DFT results

According to rev-vdW-DF2, the CHC(O)CHC(O)O + O → CC(O)CHC(O)O + OH reaction with all species adsorbed on Rh(100) has a length of the breaking C-H bond in the transition state of 1.36 Å, a H-O separation at the saddle point for the nascent bond of 1.30 Å, an abs(ν_imag) at the TS, rigid slab of 1608 cm-1, a transition-state net Bader charge of the adsorbate of -1.81 e and a ΔZPE‡ (forward) of -0.11 eV. At the rev-vdW-DF2 level, the reaction Ir(EtCp)(cod)* → Ir(cyclo[C(CH2CH2)CHCHCHCH])(cod)* + H* on Ir(100) (cod: 1,5-cyclooctadiene) shows a length of the breaking C-H bond in the transition state of 1.44 Å, an abs(ν_imag) at the TS, rigid slab of 869 cm-1, a transition-state net Bader charge of the adsorbate of 0.12 e and a ΔZPE‡ (forward) of -0.17 eV. According to rev-vdW-DF2, *CH₃CH(CH₃)OH → *CH₃C(CH₃)OH + *H on CH₂CHCHCH₂*-precovered Ru(0001), 2.0 CH₂CHCHCH₂* nm⁻² (cell cross-section 1.02 nm^2) has a length of the breaking C-H bond in the transition state of 1.53 Å, an abs(ν_imag) at the TS, rigid slab of 938 cm-1, a transition-state net Bader charge of the adsorbate of -0.20 e and a ΔZPE‡ (forward) of -0.18 eV. At the rev-vdW-DF2 level, *HCHO → *HCO + *H on Mo(110) predosed with chlorine to 8.9 atoms nm⁻² (cell cross-section 1.12 nm^2) (remark: the layer rearranges into a higher form than its reference, and a lower one may exist) shows a length of the breaking C-H bond in the transition state of 1.73 Å, an abs(ν_imag) at the TS, rigid slab of 882 cm-1, a transition-state net Bader charge of the adsorbate of -1.09 e and a ΔZPE‡ (forward) of -0.15 eV.